Simulation summary

Crystal & System & Theory & Remark & Transition level above valence band of amorphous ZrO2 (-1/-2) [eV] & Transition level below conduction band of amorphous ZrO2 (-1/-2) [eV] & Transition level above valence band of amorphous Al2O3 (-1/-2) [eV] & Transition level below conduction band of amorphous Al2O3 (-1/-2) [eV] \\
\hline
interstitial O near the interface of amorphous ZrO2 on amorphous Al2O3 & 1.5 Å into the amorphous Al2O3 from interface 1, bonded to 1 Al + 3 Zr at charge +2, bonded to 3 Al + 1 Zr at charge -2 & hybrid DFT (HSE06) & one site in one model; a metastable level; the glass itself may hold the carrier; includes a wider rearrangement of the stack; not converged with the cell's size; this method missed its lab check & 0.61 & 4.45 & 0.61 & 4.83 \\